Computed values

In the lab, unstrained PbTiO3 (tetragonal perovskite, P4mm) shows a = 3.904, c = 4.15 Å (298 K). PBEsol gives tetragonal PbTiO3 (P4mm) (-1% biaxial strain in the (001) plane) (remark: doubtful) a lattice constant c of 4.407 Å.
When unstrained Pt2Si (I4/mmm) is measured, the density is 16.268 g/cm³ (X-ray). When unstrained Pt2Si (ZrH2 type, I4/mmm) is measured, a = 3.93, c = 5.92 Å. PBEsol predicts that Pt2Si (I4/mmm) (+1.5% uniaxial strain along [100]) has a lattice constant c of 5.920 Å, a density of 15.09 g/cm³, a mean distance to the nearest neighbour of 2.452 Å, a shortest distance from Pt to its first shell of neighbours of 2.452 Å, a longest distance from Pt to its first shell of neighbours of 2.975 Å and a mean transverse strain of -0.593 %.
Experiment gives NaHF2 (R-3m) a = 3.468, c = 13.76 Å (CsCl2I type, 298 K) and a density of 2.14 g/cm³. PBEsol predicts that NaHF2 (No. 166) has a lattice constant c of 13.77 Å, a density of 2.160 g/cm³ and a mean distance to the nearest neighbour of 1.435 Å.
Measurements on unstrained CuAlO2 (delafossite, R-3m) find a = 2.86, c = 16.95 Å. Measurements on unstrained CuAlO2 (rhombohedral, R-3m) find a density of 5.104 g/cm³ (X-ray). PBEsol gives delafossite CuAlO2 (No. 166) (under uniaxial strain of +1.5% in the [11-20] direction) a lattice constant c of 16.89 Å, a density of 5.074 g/cm³, a mean distance to the nearest neighbour of 1.867 Å, a shortest distance from Al to its first shell of neighbours of 1.902 Å, a longest distance from Al to its first shell of neighbours of 1.920 Å and a mean transverse strain of -0.258 %.